[MACE-MPA-0 (machine-learned potential)] Ni2AuAgPb4 in P2/m: average volume per atom = 22.8 Å3/atom
[DFT-r2SCAN] famatinite Cu3SbS4 in #121, Cd_{Sb}, 1 out of 4: average DOS within approximately ±0.4 eV of the Fermi level = 0.441 states/eV per atom
[DFT-r2SCAN] tetragonal Ta2NbMo3 in #123: unit-cell edge length a = 3.215 Å, lattice parameter c = 9.669 Å
[vdW-DF2] TaW2Mo4 in I4mm, (110) surface, 11.1 Å film: work function Φ = 4.83 eV
[DFT-r2SCAN] monoclinic Ti6C3N2 in #12: E_f = -1.42 eV/atom
[DFT (LDA)] hexagonal Cu3Ge in #194, Ag_{Cu}, 1 out of 18: average DOS within approximately ±0.4 eV of the Fermi level = 0.270 states/eV per atom
[PET-OMat-S (machine-learned potential)] monoclinic FeRuP2 in #5: bulk elastic modulus = 182 GPa
[DFT-r2SCAN] In2Al4P5Sb in P3m1, neutral In interstitial, 36-atom cell: maximum displacement of a host atom from its unrelaxed position = 0.242 Å
[DFT-PBEsol] (010)-oriented monoclinic Hf2NbVN4 surface in #8, t_film = 4.7 Å: average DOS within approximately ±0.2 eV of the Fermi level = 0.650 states/eV per atom
[optB88-vdW] MoSi2-type Ti2Pd in I4/mmm, Bi substituting for Ti, 25% Bi: average DOS within approximately ±0.4 eV of the Fermi level = 0.997 states/eV per atom
[DFT-HSE06] (001)-oriented tetragonal NbW surface in #129, t_film = 19.4 Å: work function Φ = 3.98 eV
[vdW-DF3-opt1] tetragonal TaW2Mo2Si10 in #139, Sb_{Si} (next to 1 Mo, 5 Si and 4 W), 2.5% Sb-doped: average DOS within approximately ±0.4 eV of the Fermi level = 0.176 states/eV per atom
[r2SCAN+D3(BJ)] cubic Rb2ReCl6 in #225 (remark: not the ground state): total magnetic moment per atom = 0.33 Bohr magnetons per atom
[rigid-ion Morse (force field)] MgZnGeO4 in Cm: bulk elastic modulus = 106 GPa
[DFT-r2SCAN] Pd4P in I41/a, (001) surface, 5.6 Å film: average DOS within approximately ±0.2 eV of the Fermi level = 0.592 states/eV per atom
[DFT-PBEsol] orthorhombic Nb2FePtSn2 in #43, Tl_{Sn}, 1 out of 8 (remark: doubtful): net spin magnetisation per cell = 0.908 μ_B
[DFT-r2SCAN] tetragonal Ag2ZnCl4 in #82, Au_{Zn}, 1 out of 5: substitutional energy = 3.55 eV
[BEEF-vdW] Ni8Ge in I4/mmm, neutral Ni vacancy (next to 1 Ge and 11 Ni), 27-atom cell (remark: doubtful: the average over energy may be far from the value at the Fermi level itself, and can even change the other way): degree of spin polarisation around E_F = -35.41 %
[DFT-r2SCAN] rhombohedral MoCo3Si4 in #146, Ga_{Si} (next to 6 Co, 1 Mo and 6 Si), 1 out of 16: unit-cell edge length a = 6.372 Å, lattice parameter c = 8.076 Å, average bond length at the dopant site (13 nearest neighbors) = 2.668 Å, atomic volume change ΔΩ/Ω_0 = 0.613 %
[SevenNet-0 (machine-learned potential)] monoclinic Hf4Zr2CO2 in #12: G_Hill = 38.61 GPa, E_VRH = 107.1 GPa, highest zone-center phonon frequency of the computed cell = 529.3 cm^-1, formation energy referenced to the P-31m phases of Zr6CO2 and Hf6CO2 = -19.60 meV/atom, Poisson's ratio ν_H in the Hill approximation = 0.387, isotropic aggregate V_P = 4.391 km s⁻¹
[DFT-PBEsol] monoclinic Y4Co4InGa in #5: total magnetic moment per atom = 0.10 Bohr magnetons per atom
[DFT-PBEsol] Bi6Sb4SeS in C2/m: average volume per atom = 29.5 Å3/atom
[DFT-PBEsol] LiSr4Ta2NbO12 in I4/mmm: conduction-band effective mass = 0.78 m_e
[DFT-PBEsol] (100)-oriented orthorhombic CoPt5 surface in #65, t_film = 7.7 Å: work function Φ = 5.54 eV
[DFT-HSE06] monoclinic In2AlGa5As6Sb2 in #6, near configuration (remark: doubtful: it includes the strain energy of another functional's geometry): pair interaction energy (negative = attractive) = 0.005 eV
[DFT-PBEsol] (110)-oriented rutile MoO2 surface, t_film = 13.9 Å: average DOS within approximately ±0.2 eV of the Fermi level = 0.431 states/eV per atom
[DFT-PBEsol] orthorhombic Mo2WPt6CuNi2 in #65: calculated electronic band gap = 0.00 eV
[AM05] (100)-oriented tetragonal CoPtCu2 surface in #139, t_film = 5.5 Å: work function Φ = 4.68 eV
[r2SCAN+SOC] hexagonal UReB3 in #194, Hf_{U}, 1 out of 6: average DOS within approximately ±0.4 eV of the Fermi level = 0.508 states/eV per atom
[rMS-RPBEl] (11-20)-oriented trigonal YScAu2Ge2 surface in #156, t_film = 6.5 Å: work function Φ = 4.13 eV
[optB88-vdW] tetragonal HfTaSe in #129, Mo_{Ta}, 1 out of 8: average DOS within approximately ±0.4 eV of the Fermi level = 0.539 states/eV per atom
[DFT-PBEsol] trigonal Ba6As4BiSb in #157: E_f = -0.99 eV/atom